First-principles data

| Compound | Symmetry | Case | Functional | Remark | Energy of formation [eV] |
|---|---|---|---|---|---|
| Pt₂Sn₂S₃Se₅ | P3m1 | neutral native Sn interstitial, 48-atom cell, from the pure elements | DFT-LDA | doubtful: it includes the strain energy of another functional's geometry | -0.3 |
| La3Zn2Sn2 | Immm | neutral La vacancy (7-fold site), 35-atom cell, from the pure elements | N12 | doubtful: it includes the strain energy of another functional's geometry | 3.3 |
| Hf2Cr3Al | R-3m | neutral Al vacancy, 24-atom cell, from the pure elements | r2SCAN meta-GGA | - | 3.9 |
| GaIn₇Se₆S₂ | Pm | neutral In vacancy (site 4 of 7), 32-atom cell, from the pure elements | HSE06+D3(BJ) | doubtful: it includes the strain energy of another functional's geometry | 3.1 |
| GaIn₅P₄Sb₂ | Cm | neutral native Sb interstitial, 36-atom cell, from the pure elements | DFT (PBEsol) | - | 2.1 |
| Ti3Co5 | Pbam | neutral H interstitial, 32-atom cell, Ti-rich | PET-OMat-S (machine-learned potential) | - | 0.0 |
| Sc4Pd3Zn | P4/mmm | neutral Sc vacancy (next to 8 Pd and 6 Sc), 32-atom cell, from the pure elements | SG4 | - | 2.6 |
| Si₂GeSn | I2₁2₁2₁ | neutral Si antisite on the Ge site, 32-atom cell, from the pure elements | PET-MAD-S 1.6 (machine-learned potential) | - | 0.1 |
| GaIr₂Ti | I4/mmm | neutral interstitial B, 32-atom cell, from the pure elements | PET-MAD-S 1.6 (machine-learned potential) | - | 2.1 |
| Al₃NP₂ | P3m1 | neutral Al vacancy (site 6 of 6), 48-atom cell, from the pure elements | HSE06 hybrid DFT | doubtful: it includes the strain energy of another functional's geometry | 5.7 |
| La₂CaSe₄ | P2/m | neutral interstitial H, 28-atom cell, from the pure elements | r2SCAN meta-GGA | - | 1.4 |
| W2MoCrN4 | P-6m2 | neutral N vacancy (next to 3 Cr and 3 W), 32-atom cell, from the pure elements | DFT (PBEsol) | - | 1.2 |
| IrRuTaSc | F4̄3m | neutral Sc vacancy, 32-atom cell, from the pure elements | OFR2 | - | 2.1 |
| Nb₈As₃P₅ | Amm2 | neutral Nb vacancy (site 6 of 6), 32-atom cell, from the pure elements | MACE-MPA-0+D3(BJ) (machine-learned potential) | - | 3.3 |
| ZnRh₃Ca₂ | R3̄m | neutral Ca vacancy, 24-atom cell, from the pure elements | DFT (PBEsol) | - | 2.9 |
| Mg2Cd2Zn3O7 | R3m | neutral Mg vacancy (site 1 of 2), 42-atom cell, from the pure elements | r²SCAN+rVV10 | - | 8.8 |